Calculated properties

Formula & System & Method & Remark & (+/-) level's depth below the conduction band minimum [eV] \\
\hline
substitutional F at the O site in low-density amorphous InGaZnO4 (ρ = 5.24 g/cm³) & at an O site originally bonded to Ga at 1.81 Å, Ga at 1.86 Å, Zn at 2.00 Å & HISS & a learned potential made the glass; not checked against measurements; one site in one model & -0.32 \\